IrAg2Zn8(010) surface in Immm, No. 71, 10.1 Å thick layer / OFR2 (remark: doubtful) / DOS within ~0.2 eV of EF: 0.313 states/eV per atom
Bi4S5Se(010) surface in C2/m, No. 12, 8.1 Å thick layer / PBEsol+D3 (remark: doubtful: it includes the strain energy of another functional's geometry) / surface energy σ: 0.48 J/m2
Pb2SeTe(100) surface in I41/amd, No. 141, 12.6 Å thick layer / GGA-PBEsol / E_vac − E_CBM: 3.75 eV
Nb4Ag3AuIn4 in Imm2 / PET-OMat-S (machine-learned potential) / cell volume per atom: 19.3 A^3/atom
Hg3Zn5S6Se2 in P3m1, No. 156, mercury-site aluminum (Al_Hg) (site 3 of 3), 1 out of 9 / GGA-PBEsol / substitution energy E_sub: -1.03 eV
Zr3CoPtNiAl3 in P3, No. 143 / r²SCAN / lattice parameter a: 7.058 Å / cell parameter along the c axis: 3.411 Å
CsMoO3(110) surface in P21/m, No. 11, 8.0 Å thick layer / PBEsol+SOC / ionisation energy: 3.29 eV
BaLaPd2Sb2 in P-3m1, Bi substituting for Sb, 1 in 8 / r²SCAN / lattice parameter a: 4.623 Å / cell parameter along the c axis: 9.105 Å / avg. dopant–NN distance (3 neighbors): 2.740 Å / relative change in volume per atom: 0.648 %